{"formula": "KZrS₂", "sg": "R3̄m", "xc": "DFT-r2SCAN", "density [g/cm³]": 3.59, "cohesive energy [eV/atom]": 4.87, "states at Fermi level [per eV per atom]": 0.41}
{"formula": "RbZn2(BO3)F2", "sg": "R32", "xc": "r2SCAN+rVV10", "density [g/cm³]": 4.47, "energy above competing phases [meV/atom]": 58, "cohesive energy [eV/atom]": 4.69}